Formula, Symmetry, Method, Result
Sn3O(PO4)3, P21/m, r²SCAN, "electrons per atom (filled shells, O 2p) 4.9; band centre from the Fermi level (filled shells, O 2p) -5.76 eV"
In6Ga2Bi, C2/m, r²SCAN, "electrons per atom (filled shells, Ga 4p) 2.1; band centre from the Fermi level (filled shells, Ga 4p) -3.53 eV; electrons per atom (filled shells, Bi 6s) 1.8; band centre from the Fermi level (filled shells, Bi 6s) -10.62 eV; electrons per atom (filled shells, Bi 6p) 2.9; band centre from the Fermi level (filled shells, Bi 6p) -2.83 eV"
C10H12N2O3S, P-1, r²SCAN+rVV10, "electrons per atom (filled shells, C 2p) 2.8; band centre from the valence band top (filled shells, C 2p) -4.75 eV; electrons per atom (filled shells, H 1s) 0.7; band centre from the valence band top (filled shells, H 1s) -5.20 eV; electrons per atom (filled shells, O 2p) 4.7; band centre from the valence band top (filled shells, O 2p) -3.77 eV"
CuNiMnSe4, Imma, r²SCAN, "electrons per atom (filled shells, Cu 3d) 9.6; band centre from the Fermi level (filled shells, Cu 3d) -2.66 eV; electrons per atom (filled shells, Ni 3d) 8.6; band centre from the Fermi level (filled shells, Ni 3d) -2.71 eV; electrons per atom (filled shells, Mn 3d) 5.3; band centre from the Fermi level (filled shells, Mn 3d) -3.58 eV"
Sr2CrAmO6, P21/c, r²SCAN+U, "electrons per atom (filled shells, Cr 3d) 4.0; band centre from the valence band top (filled shells, Cr 3d) -2.48 eV; electrons per atom (filled shells, Am 6d) 1.6; band centre from the valence band top (filled shells, Am 6d) -3.76 eV; electrons per atom (filled shells, Am 5f) 5.8; band centre from the valence band top (filled shells, Am 5f) -1.71 eV"
Y2AuSe, Cmcm, r²SCAN, "electrons per atom (filled shells, Y 4d) 2.1; band centre from the Fermi level (filled shells, Y 4d) -2.86 eV; electrons per atom (filled shells, Au 5d) 9.5; band centre from the Fermi level (filled shells, Au 5d) -5.12 eV; electrons per atom (filled shells, Se 4p) 4.7; band centre from the Fermi level (filled shells, Se 4p) -4.83 eV"
Ta6W3Mo, P21/m, r²SCAN, "electrons per atom (filled shells, Ta 5d) 4.0; band centre from the Fermi level (filled shells, Ta 5d) -2.02 eV; electrons per atom (filled shells, W 5d) 5.0; band centre from the Fermi level (filled shells, W 5d) -2.03 eV; electrons per atom (filled shells, Mo 4d) 5.3; band centre from the Fermi level (filled shells, Mo 4d) -1.93 eV"
CoNb2O6, C2/m, r²SCAN+U, "electrons per atom (filled shells, Co 3d) 7.1; band centre from the valence band top (filled shells, Co 3d) -2.47 eV; electrons per atom (filled shells, Nb 4d) 2.5; band centre from the valence band top (filled shells, Nb 4d) -4.62 eV; electrons per atom (filled shells, O 2p) 4.9; band centre from the valence band top (filled shells, O 2p) -3.35 eV"
Sc8P3NS3, R-3m, r²SCAN, "electrons per atom (filled shells, Sc 3d) 1.8; band centre from the Fermi level (filled shells, Sc 3d) -2.90 eV; electrons per atom (filled shells, P 3p) 4.1; band centre from the Fermi level (filled shells, P 3p) -3.44 eV; electrons per atom (filled shells, N 2p) 4.3; band centre from the Fermi level (filled shells, N 2p) -4.15 eV"
Sr2AgIn5, Cmcm, r²SCAN, "electrons per atom (filled shells, Ag 4d) 9.8; band centre from the Fermi level (filled shells, Ag 4d) -5.02 eV; electrons per atom (filled shells, In 5s) 1.2; band centre from the Fermi level (filled shells, In 5s) -5.56 eV; electrons per atom (filled shells, In 5p) 2.3; band centre from the Fermi level (filled shells, In 5p) -2.72 eV"
Ba2CaYCo8O14, P1, r²SCAN+U, "electrons per atom (filled shells, Ba 5p) 5.9; band centre from the valence band top (filled shells, Ba 5p) -12.05 eV; electrons per atom (filled shells, Y 4d) 1.2; band centre from the valence band top (filled shells, Y 4d) -3.55 eV; electrons per atom (filled shells, Co 3d) 7.1; band centre from the valence band top (filled shells, Co 3d) -3.48 eV"
Hf3Ni2Si3, Cmcm, r²SCAN, "electrons per atom (filled shells, Hf 5d) 3.2; band centre from the Fermi level (filled shells, Hf 5d) -2.54 eV; electrons per atom (filled shells, Ni 3d) 8.9; band centre from the Fermi level (filled shells, Ni 3d) -2.55 eV; electrons per atom (filled shells, Si 3p) 3.1; band centre from the Fermi level (filled shells, Si 3p) -3.77 eV"
W2Mo6Cr, P-3m1, r²SCAN, "electrons per atom (filled shells, W 5d) 4.9; band centre from the Fermi level (filled shells, W 5d) -3.09 eV; electrons per atom (filled shells, Mo 4d) 5.2; band centre from the Fermi level (filled shells, Mo 4d) -2.95 eV; electrons per atom (filled shells, Cr 3d) 5.0; band centre from the Fermi level (filled shells, Cr 3d) -2.23 eV"
NdCo3Ga2, P6/mmm, r²SCAN, "electrons per atom (filled shells, Nd 5d) 2.4; band centre from the Fermi level (filled shells, Nd 5d) -2.74 eV; electrons per atom (filled shells, Co 3d) 7.8; band centre from the Fermi level (filled shells, Co 3d) -2.31 eV; electrons per atom (filled shells, Ga 4s) 1.1; band centre from the Fermi level (filled shells, Ga 4s) -7.24 eV"
ZrPtSi2, Cmcm, r²SCAN, "electrons per atom (filled shells, Zr 4d) 3.2; band centre from the Fermi level (filled shells, Zr 4d) -2.69 eV; electrons per atom (filled shells, Pt 5d) 8.9; band centre from the Fermi level (filled shells, Pt 5d) -5.20 eV; electrons per atom (filled shells, Si 3p) 2.9; band centre from the Fermi level (filled shells, Si 3p) -4.89 eV"
Co2ZnGe, Fm-3m, r²SCAN, "electrons per atom (filled shells, Co 3d) 8.1; band centre from the Fermi level (filled shells, Co 3d) -1.83 eV; electrons per atom (filled shells, Zn 3d) 9.9; band centre from the Fermi level (filled shells, Zn 3d) -7.73 eV; electrons per atom (filled shells, Ge 4s) 1.4; band centre from the Fermi level (filled shells, Ge 4s) -10.15 eV"